PET-OMAD-S (machine-learned potential) predicts that antimony incorporated on the titanium sublattice in alpha-TiCr₂ (1-in-8 replacement) has a substitutional energy of 0.60 eV.

DFT-LDA gives the GaAlAs₂(112̄0) surface [P3̄m1] (d_slab = 9.4 Å) (remark: doubtful: the cell's symmetry or starting geometry may have kept it from a lower structure) a WF of 5.28 eV.

r2SCAN+D3(BJ) gives Al6PAs5 [C2] a calculated lowest direct bandgap of 1.808 eV.

DFT (PBEsol) predicts that the (100) surface of BeCd2SeTe2 [I-4m2] (6.4 Å film) has an electron affinity χ of 4.01 eV.

r2SCAN meta-GGA predicts that a neutral phosphorus vacancy (site 2 of 3) in La₂Rh₃ZnP₄ [P4̄m2] (calculated in a cell of 30 atoms) has a density of states N(E) averaged over approximately EF ± 0.4 eV of 0.387 states/eV per atom.

r2SCAN meta-GGA predicts that Cu2ZnGeSe3Te [Cm] has a lattice parameter a of 8.088 angstrom, a cell parameter along the b axis of 8.021 angstrom, a unit-cell parameter c of 6.961 angstrom, a ρ of 5.662 g/cm³, a mean NN distance of 2.429 angstrom and an average distance d_avg from Zn to the 4 nearest atoms of 2.527 angstrom.

HSE06 hybrid DFT gives Sc2Zr2Se3S3 [Pm] a ΔHf of -1.80 eV per atom.

HSE06 hybrid DFT gives the Ga₂SSeTe(010) surface [Cm] (d_slab = 3.9 Å) a surface energy γ of 0.23 J m⁻².